Calculated properties

DFT-PBEsol run on WMoS₂Te₂, sheet finished: calculated minimum direct band gap = 1.438 eV
HSE06@PBE run on SnO₂ (P6₂22, no. 180) finished: calculated minimum direct band gap = 3.741 eV; vs experiment: SnO2 (rutile, P42/mnm): band gap = 3.54 eV (298 K, direct)